{"compound": "amorphous oxide with a metal composition of In:Ga:Zn = 1:4:1", "system": "O atom (neighbours Ga at 1.93 Å (which has 4 O), Ga at 1.94 Å (4 O), In at 2.33 Å (5 O), In at 2.41 Å (5 O); 2.8 Å from the defect) at an O vacancy (charge +2; the missing O was bonded to 3 Ga; nearest metals Ga at 1.7 Å, Ga at 2.3 Å, Ga at 2.3 Å, Ga at 3.4 Å and Ga at 3.6 Å)", "method": "r²SCAN", "remark": "not checked against measurements; a learned potential made the glass; without the cell's charged background, about 0.2 eV higher per unit of positive charge; with the core hole its sign may differ", "O 1s BE shift (initial state only) vs. mean O BE of the defect-free film [eV]": 1.01, "initial-state O 1s core-level shift (CLS) from the same atom's binding energy in the pristine structure [eV]": 0.77}
{"compound": "magnesium oxide (MgO)", "system": "N-H pair (N_O–H_i), net charge +1, Cs with pseudo-C3v symmetry", "method": "HSE06 at r²SCAN's lattice", "hydrogen–nitrogen bond distance in the defect center [Å]": 1.023, "d(H···O) from the defect H to the closest acceptor it faces [Å]": 2.154}
{"compound": "hexagonal chromium disilicide (CrSi2)", "space_group": "#180", "system": "C40-type, [2-1-10] tensile loading, transverse and shear stresses relaxed", "method": "r²SCAN", "Cr-Si bond length (most elongated bond of this type) under a tensile strain of 0% [Å]": 2.518, "Cr-Si bond length (most elongated bond of this type) under a tensile strain of 1% [Å]": 2.539, "Cr-Si bond length (most elongated bond of this type) under a tensile strain of 2.5% [Å]": 2.569, "Cr-Si bond length (most elongated bond of this type) under a tensile strain of 5% [Å]": 2.621, "Cr-Si bond length (most elongated bond of this type) under a tensile strain of 7.5% [Å]": 2.674, "Cr-Si bond length (most elongated bond of this type) under a tensile strain of 10% [Å]": 2.728}
{"compound": "bare W(110) surface", "system": "surface W atom (bonded to 10 W, and to N of the adsorbate; 0.1 Å above the adsorbate-free surface's top heavy atom; one of 2 alike) beside the adsorbed product of the step SiH3(NiPr2) → SiH3* + NiPr2*, surface coverage 0.88 nm⁻²", "method": "r²SCAN+rVV10", "remark": "the product may have lower forms", "min. W-W bond distance [Å]": 2.68, "length of the longest tungsten–tungsten bond [Å]": 3.20, "W–N bond length to the adsorbate [Å]": 2.24}
{"compound": "HZO (HfZrO4)", "space_group": "#7", "system": "Y-H pair (Y_Hf–H_i), polar orthorhombic, layer-by-layer Hf/Zr ordering on (001), defect charge -1, total spin 1/2, defect point group ≈ C1", "method": "HSE06", "remark": "this charge is never the stable one", "total hydrogen spin population [electrons]": 0.23, "total hafnium spin population [electrons]": 0.06, "total oxygen spin population [electrons]": 0.27, "total yttrium spin population [electrons]": 0.02, "total zirconium spin population [electrons]": 0.42}
{"compound": "bare Rh(111)", "system": "C atom (in C4CrO4; bonded to O and Cr, and to Rh of the surface; C-O 1.17 Å, C-Cr 2.02 Å, C-surface Rh 2.03 Å) of reacted Cr(CO)6 (split into C4CrO4 (on Rh) and 2 × CO (on Rh)), coverage 1.01 per nm²", "method": "r²SCAN ΔSCF on r²SCAN+rVV10 geometries", "remark": "not checked against measurements; other products may be lower", "C 1s BE shift (adsorbate-free surface WF added, ref. C bound to O and Cr in Cr(CO)6 gas) [eV]": -3.37, "initial-state part of the C 1s shift (relative to C bonded to O and Cr in gaseous Cr(CO)6, after adding the adsorbate-free surface's work function) [eV]": -0.44, "final-state (screening) part of the C 1s shift (relative to C bonded to O and Cr in gaseous Cr(CO)6, after adding the adsorbate-free surface's work function) [eV]": -2.93}
{"compound": "HI on the (0001) surface of ruthenium precovered with 9.8 CO species per nm²", "system": "slab cell with a surface area of 1.02 nm²", "method": "rev-vdW-DF2", "remark": "this method missed its lab check on clean surfaces; an adsorbed state may be short-lived", "adsorption energy difference from the bare surface (positive if weaker) [eV]": 0.15}
{"compound": "trigonal tantalum hemicarbide (Ta2C)", "space_group": "#164", "system": "In on the C site (In_C)", "method": "optB86b-vdW on r²SCAN geometries", "remark": "not checked against measurements", "solution energy of In relative to bulk In and diamond [eV]": 9.47}
{"compound": "β-Si3N4(10-10) with NH2 and NH coverages of 4.5 and 4.5 nm⁻²", "system": "band of the Si-N stretch of NH2 bonded to Si (mixed with the motion of the slab's own bonds; one mode per cell) at the reacting site after the step N-H* + SiMe3(NMe2) → N-SiMe3* + HNMe2, 1.3 nm² per periodic cell", "method": "r²SCAN+rVV10", "remark": "such values missed their lab check in r2SCAN+rVV10; the product may have lower forms", "harm. freq. [1/cm]": 834}
{"compound": "missing oxygen atom with 2 added hydrogen atoms near the Si(001)/HfO2 interface", "system": "interface 1 (upper Si(001) against HfO2) + 2.7 Å into a-HfO2", "method": "HSE06", "remark": "one site in one model; not checked against measurements", "binding energy of 2 H relative to free atoms (positive = bound), in charge state +1 before and after [eV]": 4.35, "binding energy of 2 H relative to free atoms (positive = bound), in charge state 0 before and after [eV]": 5.94}
{"compound": "diffusion of the Ni self-interstitial along the coincidence interface of NiAl(110) with N-terminated wurtzite AlN(000-1)", "system": "periodic interface cell with 8:11 surface cells, 12.4° between the lattices, AlN strain 3.7% × -2.7%", "method": "PBEsol", "remark": "the same calculation in r2SCAN missed its lab check; an idealized interface; may depend on the cell's width", "Em along [1-10] [eV]": 1.45}
{"compound": "zirconium-doped TiO2 in the anatase (I41/amd) structure (Zr on 3.12% of Ti sites, 9.1×10²⁰ Zr atoms per cm³)", "system": "regularly spaced neutral dopants, constrained to the pristine r2SCAN cell, no SO coupling", "method": "TASK on r²SCAN geometries", "remark": "not checked against measurements", "free-carrier-to-dopant ratio n_free/N_dop (carriers in host bands)": 0.00}